| formula | space group | system | theory | result |
|---|---|---|---|---|
| Mn₃Ni₆InGa₂ | P3̄m1 | - | PBE | a-axis length 4.154 Å; c lattice constant 10.27 Å; density ρ 8.346 g/cm^3; ⟨dNN⟩ 2.485 Å; distance from manganese to the closest atom in its first coordination shell 2.473 Å; longest Mn bond length in the first coordination shell 2.978 Å |
| In₂AlNAs₂ | P3m1 | at a pressure of 4.5 GPa | r2SCAN+rVV10 | average volume per atom 20.5 A^3/atom |
| Na₃Ag₂ | P4/mmm | - | PBEsol | a-axis length 3.716 Å; c lattice constant 17.39 Å; density ρ 3.936 g/cm^3; ⟨dNN⟩ 3.078 Å; distance from silver to the closest atom in its first coordination shell 2.966 Å; longest Ag bond length in the first coordination shell 3.147 Å |
| FePtNi₂ | Pmma | -1.5% (100) biaxial strain | PET-OMat-S (machine-learned potential) | average volume per atom 12.2 A^3/atom |
| TiSiO₄ (titanium orthosilicate) | F4̄3m | +1.5% (001) biaxial strain | LAK | average volume per atom 20.8 A^3/atom |
| Cd₄SSe₃ | Cm | - | PBEsol | a-axis length 15.74 Å; b-axis length 4.264 Å; c lattice constant 7.380 Å; density ρ 5.453 g/cm^3; ⟨dNN⟩ 2.584 Å; β (conventional cell) 117.9 degrees |
| Ta₂W₃N₅ | Cm | +1.5% (010) biaxial strain | revTPSS | average DOS within approximately ±0.2 eV of the Fermi level 0.435 states/eV per atom |
| Cd₂SSe | Cm | - | r2SCAN | average volume per atom 27.1 A^3/atom |